## NiSi in Pnma, orthorhombic, sulfur hopping between interstitial positions, at rest S takes a site of Ni and pushes that atom out, in the fastest direction, along [010]
r2SCAN+rVV10 + harmonic transition-state theory on rescaled r2SCAN geometries and vibrations results
remark: not checked against measurements; the small cell strains the saddle, raising its energy; the barrier within one plane is at rougher settings; one saddle of the network is mostly a move of host atoms, with an assumed prefactor; an unconverged hop may be higher; a lower path may have been missed; most of the impurity would be trapped at vacancies, so a measured diffusivity would be lower
log10 of the diffusivity in m²/s (100 °C): -26.3
log10 of the diffusivity in m²/s (400 °C): -17.7
log10 of the diffusivity in m²/s (800 °C): -13.7
activation energy of diffusion (Arrhenius slope at 400 °C): 1.43 eV
log10 of the diffusion prefactor D0 in m²/s (400 °C): -7.0

## NbN in P-6m2, hexagonal, hydrogen hopping between interstitial positions, no tunneling, in the fastest direction, along [001]
r2SCAN+rVV10 + harmonic transition-state theory on rescaled r2SCAN geometries and vibrations results
remark: not checked against measurements
log10 of the diffusivity in m²/s (100 °C): -24.0
log10 of the diffusivity in m²/s (400 °C): -15.7
log10 of the diffusivity in m²/s (800 °C): -11.7
activation energy of diffusion (Arrhenius slope at 400 °C): 1.40 eV
log10 of the diffusion prefactor D0 in m²/s (400 °C): -5.2

## NbC in Fm-3m, cubic, hydrogen hopping between interstitial positions, no tunneling
r2SCAN + harmonic transition-state theory results
remark: not checked against measurements; the barrier differs much at the rougher settings that chose the path; most of the impurity would be trapped at vacancies, so a measured diffusivity would be lower
log10 of the diffusivity in m²/s (100 °C): -12.6
log10 of the diffusivity in m²/s (400 °C): -9.8
log10 of the diffusivity in m²/s (800 °C): -8.4
activation energy of diffusion (Arrhenius slope at 400 °C): 0.48 eV
log10 of the diffusion prefactor D0 in m²/s (400 °C): -6.2

## Fe in Im-3m, cubic, hydrogen hopping between interstitial positions, ferromagnetic, no tunneling
PBEsol + harmonic transition-state theory on rescaled RPBE geometries and vibrations results
remark: the same calculation in RPBE missed its lab check on activation energies; rough, as the barrier is comparable to kT
log10 of the diffusivity in m²/s (100 °C): -7.8
log10 of the diffusivity in m²/s (400 °C): -7.4
log10 of the diffusivity in m²/s (800 °C): -7.2
activation energy of diffusion (Arrhenius slope at 400 °C): 0.08 eV
log10 of the diffusion prefactor D0 in m²/s (400 °C): -6.8

## Ti2N in P42/mnm, tetragonal, oxygen hopping between interstitial positions, in the slowest direction, within the (001) plane
PBEsol + harmonic transition-state theory on rescaled r2SCAN geometries and vibrations results
remark: not checked against measurements; one saddle of the network is mostly a move of host atoms, with an assumed prefactor
log10 of the diffusivity in m²/s (100 °C): -47.4
log10 of the diffusivity in m²/s (400 °C): -29.1
log10 of the diffusivity in m²/s (800 °C): -20.6
activation energy of diffusion (Arrhenius slope at 400 °C): 3.04 eV
log10 of the diffusion prefactor D0 in m²/s (400 °C): -6.3

## WSi2 in I4/mmm, tetragonal, boron hopping between interstitial positions, in the slowest direction, within the (001) plane
r2SCAN + harmonic transition-state theory results
remark: not checked against measurements; most of the impurity would be trapped at vacancies, so a measured diffusivity would be lower
log10 of the diffusivity in m²/s (100 °C): -38.8
log10 of the diffusivity in m²/s (400 °C): -24.3
log10 of the diffusivity in m²/s (800 °C): -17.5
activation energy of diffusion (Arrhenius slope at 400 °C): 2.42 eV
log10 of the diffusion prefactor D0 in m²/s (400 °C): -6.2

## Ru2Al3 in I4/mmm, tetragonal, chlorine hopping between interstitial positions, in the slowest direction, along [001]
PBEsol + harmonic transition-state theory on rescaled r2SCAN geometries and vibrations results
remark: not checked against measurements; most of the impurity would be trapped at vacancies, so a measured diffusivity would be lower; reaching this path from the most stable site may cost more
log10 of the diffusivity in m²/s (100 °C): -41.6
log10 of the diffusivity in m²/s (400 °C): -25.6
log10 of the diffusivity in m²/s (800 °C): -18.2
activation energy of diffusion (Arrhenius slope at 400 °C): 2.66 eV
log10 of the diffusion prefactor D0 in m²/s (400 °C): -5.7

## TiSi2 in Cmcm, orthorhombic, fluorine hopping between interstitial positions, in the slowest direction, along [010]
r2SCAN + harmonic transition-state theory results
remark: not checked against measurements; most of the impurity would be trapped at vacancies, so a measured diffusivity would be lower
log10 of the diffusivity in m²/s (100 °C): -15.5
log10 of the diffusivity in m²/s (400 °C): -11.2
log10 of the diffusivity in m²/s (800 °C): -9.2
activation energy of diffusion (Arrhenius slope at 400 °C): 0.72 eV
log10 of the diffusion prefactor D0 in m²/s (400 °C): -5.8

## Ru in P63/mmc, O migration by the interstitial mechanism, in the slowest direction, within the (001) plane
r2SCAN+rVV10 + harmonic transition-state theory on rescaled r2SCAN geometries and vibrations results
remark: the same calculation in r2SCAN missed its lab check on diffusivities; reaching this path from the most stable site may cost more
log10 of the diffusivity in m²/s (100 °C): -25.7
log10 of the diffusivity in m²/s (400 °C): -17.0
log10 of the diffusivity in m²/s (800 °C): -13.0
activation energy of diffusion (Arrhenius slope at 400 °C): 1.45 eV
log10 of the diffusion prefactor D0 in m²/s (400 °C): -6.2

## Ir in Fm-3m, cubic, iodine hopping between interstitial positions, on the way I takes a site of Ir and pushes that atom out
PBEsol + harmonic transition-state theory on rescaled r2SCAN geometries and vibrations results
remark: not checked against measurements; the small cell strains the interstitial, raising its energy; the small cell strains the saddle, raising its energy; most of the impurity would be trapped at vacancies, so a measured diffusivity would be lower
log10 of the diffusivity in m²/s (100 °C): -29.3
log10 of the diffusivity in m²/s (400 °C): -18.8
log10 of the diffusivity in m²/s (800 °C): -14.0
activation energy of diffusion (Arrhenius slope at 400 °C): 1.74 eV
log10 of the diffusion prefactor D0 in m²/s (400 °C): -5.8

## HfC in Fm-3m, cubic, hydrogen hopping between interstitial positions, no tunneling
PBEsol + harmonic transition-state theory on rescaled r2SCAN geometries and vibrations results
remark: not checked against measurements; most of the impurity would be trapped at vacancies, so a measured diffusivity would be lower
log10 of the diffusivity in m²/s (100 °C): -12.2
log10 of the diffusivity in m²/s (400 °C): -9.9
log10 of the diffusivity in m²/s (800 °C): -8.7
activation energy of diffusion (Arrhenius slope at 400 °C): 0.40 eV
log10 of the diffusion prefactor D0 in m²/s (400 °C): -6.9

## Al in Fm-3m, cubic, hydrogen hopping between interstitial positions, no tunneling
RPBE + harmonic transition-state theory on rescaled r2SCAN geometries and vibrations results
remark: the same calculation in r2SCAN missed its lab check on activation energies
log10 of the diffusivity in m²/s (100 °C): -8.6
log10 of the diffusivity in m²/s (400 °C): -7.6
log10 of the diffusivity in m²/s (800 °C): -7.2
activation energy of diffusion (Arrhenius slope at 400 °C): 0.16 eV
log10 of the diffusion prefactor D0 in m²/s (400 °C): -6.4

## TaB2 in P6/mmm, hexagonal, hydrogen hopping between interstitial positions, no tunneling, in the slowest direction, along [001]
r2SCAN + harmonic transition-state theory results
remark: not checked against measurements; the real crystal is probably full of vacancies, unlike this ideal one; most of the impurity would be trapped at vacancies, so a measured diffusivity would be lower
log10 of the diffusivity in m²/s (100 °C): -21.7
log10 of the diffusivity in m²/s (400 °C): -14.5
log10 of the diffusivity in m²/s (800 °C): -11.3
activation energy of diffusion (Arrhenius slope at 400 °C): 1.18 eV
log10 of the diffusion prefactor D0 in m²/s (400 °C): -5.7

## an extra H atom in amorphous Ta2N, mean over cells, no tunneling
RPBE + harmonic transition-state theory on rescaled r2SCAN geometries and vibrations results
remark: not checked against measurements; for H in metallic glasses such barriers are mostly above the measured ones; a learned potential made the glass; may be off by several orders of magnitude
log10 of the diffusivity in m²/s (25 °C): -20.2
log10 of the diffusivity in m²/s (100 °C): -17.5
log10 of the diffusivity in m²/s (400 °C): -12.5

## additional N atom in a-Ta36Si14N50, mean over cells, no tunneling
PBEsol + harmonic transition-state theory on rescaled r2SCAN geometries and vibrations results
remark: not checked against measurements; the glass itself settled at a site, which makes this unsure; a saddle's energy may be too low, if the glass itself settled; mostly host atoms move at a saddle, so the prefactor is poor; a cell of the glass isn't fully settled; exchange with the host's own atoms wasn't searched, and may be easier; for H in metallic glasses such barriers are mostly above the measured ones; a learned potential made the glass; may be off by several orders of magnitude
log10 of the diffusivity in m²/s (25 °C): -51.0
log10 of the diffusivity in m²/s (100 °C): -42.1
log10 of the diffusivity in m²/s (400 °C): -26.2

## an extra N atom in amorphous TiSi, mean over cells, no tunneling
PBEsol + harmonic transition-state theory on rescaled r2SCAN geometries and vibrations results
remark: not checked against measurements; a site's energy may be too low, if the glass itself settled; mostly host atoms move at a saddle, so the prefactor is poor; for H in metallic glasses such barriers are mostly above the measured ones; a learned potential made the glass; may be off by several orders of magnitude
log10 of the diffusivity in m²/s (25 °C): -45.5
log10 of the diffusivity in m²/s (100 °C): -37.7
log10 of the diffusivity in m²/s (400 °C): -23.9

## OsAl in Pm-3m, cubic, nitrogen hopping between interstitial positions
RPBE + harmonic transition-state theory on rescaled r2SCAN geometries and vibrations results
remark: not checked against measurements
log10 of the diffusivity in m²/s (100 °C): -26.5
log10 of the diffusivity in m²/s (400 °C): -17.4
log10 of the diffusivity in m²/s (800 °C): -13.1
activation energy of diffusion (Arrhenius slope at 400 °C): 1.53 eV
log10 of the diffusion prefactor D0 in m²/s (400 °C): -5.9

## TiAl3 in I4/mmm, tetragonal, boron hopping between interstitial positions, in the fastest direction, within the (001) plane
PBEsol + harmonic transition-state theory on rescaled r2SCAN geometries and vibrations results
remark: not checked against measurements
log10 of the diffusivity in m²/s (100 °C): -23.7
log10 of the diffusivity in m²/s (400 °C): -15.9
log10 of the diffusivity in m²/s (800 °C): -12.3
activation energy of diffusion (Arrhenius slope at 400 °C): 1.29 eV
log10 of the diffusion prefactor D0 in m²/s (400 °C): -6.3

## additional O atom in a-Ta50N32O18, mean over cells, no tunneling
PBEsol + harmonic transition-state theory on rescaled r2SCAN geometries and vibrations results
remark: not checked against measurements; the chain of hops may not join up in DFT; exchange with the host's own atoms wasn't searched, and may be easier; for H in metallic glasses such barriers are mostly above the measured ones; a learned potential made the glass; may be off by several orders of magnitude
log10 of the diffusivity in m²/s (25 °C): -48.7
log10 of the diffusivity in m²/s (100 °C): -40.2
log10 of the diffusivity in m²/s (400 °C): -25.2

## TiSi in Pnma, B migration by the interstitial mechanism, in the slowest direction, along [001]
r2SCAN + harmonic transition-state theory results
remark: not checked against measurements; most of the impurity would be trapped at vacancies, so a measured diffusivity would be lower
log10 of the diffusivity in m²/s (100 °C): -33.1
log10 of the diffusivity in m²/s (400 °C): -21.0
log10 of the diffusivity in m²/s (800 °C): -15.3
activation energy of diffusion (Arrhenius slope at 400 °C): 2.02 eV
log10 of the diffusion prefactor D0 in m²/s (400 °C): -5.9

## Ag in Fm-3m, O migration by the interstitial mechanism
PBEsol + harmonic transition-state theory on rescaled r2SCAN geometries and vibrations results
remark: the same calculation in r2SCAN missed its lab check on diffusivities
log10 of the diffusivity in m²/s (100 °C): -13.0
log10 of the diffusivity in m²/s (400 °C): -10.0
log10 of the diffusivity in m²/s (800 °C): -8.6
activation energy of diffusion (Arrhenius slope at 400 °C): 0.49 eV
log10 of the diffusion prefactor D0 in m²/s (400 °C): -6.3

## CoAl in Pm-3m, Cl migration by the interstitial mechanism
r2SCAN + harmonic transition-state theory results
remark: not checked against measurements; run without spin, though r2SCAN would give the crystal moments; the small cell strains the interstitial, raising its energy; the small cell strains the saddle, raising its energy; most of the impurity would be trapped at vacancies, so a measured diffusivity would be lower
log10 of the diffusivity in m²/s (100 °C): -11.1
log10 of the diffusivity in m²/s (400 °C): -9.2
log10 of the diffusivity in m²/s (800 °C): -8.4
activation energy of diffusion (Arrhenius slope at 400 °C): 0.30 eV
log10 of the diffusion prefactor D0 in m²/s (400 °C): -7.0

## AuAl2 in Fm-3m, cubic, fluorine hopping between interstitial positions
r2SCAN + harmonic transition-state theory results
remark: not checked against measurements; the barrier differs much at the rougher settings that chose the path; in at least one functional the barrier is too small to resolve
log10 of the diffusivity in m²/s (100 °C): -9.6
log10 of the diffusivity in m²/s (400 °C): -8.4
log10 of the diffusivity in m²/s (800 °C): -7.8
activation energy of diffusion (Arrhenius slope at 400 °C): 0.19 eV
log10 of the diffusion prefactor D0 in m²/s (400 °C): -6.9

## TaN in P-6m2, hexagonal, oxygen hopping between interstitial positions, in the slowest direction, within the (001) plane
RPBE + harmonic transition-state theory on rescaled r2SCAN geometries and vibrations results
remark: not checked against measurements; a lower path may have been missed; most of the impurity would be trapped at vacancies, so a measured diffusivity would be lower
log10 of the diffusivity in m²/s (100 °C): -66.4
log10 of the diffusivity in m²/s (400 °C): -39.3
log10 of the diffusivity in m²/s (800 °C): -26.7
activation energy of diffusion (Arrhenius slope at 400 °C): 4.51 eV
log10 of the diffusion prefactor D0 in m²/s (400 °C): -5.6